surface reaction Al(CH3)3* + RuCl2(CO)3* ⟶ Al(CH3)3Cl* + RuCl(CO)3* on the Al/Ru-terminated RuAl(110) slab
functional: harmonic transition-state theory on rev-vdW-DF2
remark: this method missed its lab check on barriers; only an estimate, as no saddle converged
log10 of the forward rate constant in site⁻¹ s⁻¹ at 200 °C and unit coverages: -30.3
log10 of the forward rate constant in site⁻¹ s⁻¹ at 300 °C and unit coverages: -22.5
log10 of the forward rate constant in site⁻¹ s⁻¹ at 400 °C and unit coverages: -17.1
log10 of the site-normalized backward rate constant in s⁻¹ at unit coverages, 300 °C: -22.1

step Ru(acac)* → Ru(CH3C(O)CHC(CH2)O)* + H* on a Ru(10-11) slab, acac: acetylacetonate
functional: harmonic transition-state theory on rev-vdW-DF2
remark: this method missed its lab check on barriers; close to its periodic image, so may depend on the cell's size
200 °C forward rate constant, log10(k/s⁻¹): 11.9
300 °C forward rate constant, log10(k/s⁻¹): 12.1
400 °C forward rate constant, log10(k/s⁻¹): 12.2

breakup of surface-bound H2 into 2 adsorbed H on Ni2Al3(10-11) terminated by Al
functional: harmonic transition-state theory on optB88-vdW//rev-vdW-DF2
remark: the same calculation in rev-vdW-DF2 missed its lab check on barriers
200 °C forward rate constant, log10(k/s⁻¹): 8.0
300 °C forward rate constant, log10(k/s⁻¹): 8.3
400 °C forward rate constant, log10(k/s⁻¹): 8.4
log10 of the site-normalized backward rate constant in s⁻¹ at unit coverages, 300 °C: 3.5
log10 of the reaction probability per gas-surface collision at 300 °C: -3.0

elementary step SiH2Cl2* → SiHCl2* + H* on the Si-terminated (110) surface of Mo3Si at a preadsorbed Si coverage of 8.9 nm⁻², 1.35 nm² cell
functional: harmonic transition-state theory on RPBE//rev-vdW-DF2
remark: the reactant is unbound in this method, so this means little
200 °C forward rate constant, log10(k/s⁻¹): 5.1
300 °C forward rate constant, log10(k/s⁻¹): 6.2
400 °C forward rate constant, log10(k/s⁻¹): 7.0